First-principles data

Zn2SeTe (R3m), (11-20) surface, 8.4 Å film by PET-MAD-S 1.6 (machine-learned potential) => E_surf 0.34 J/m²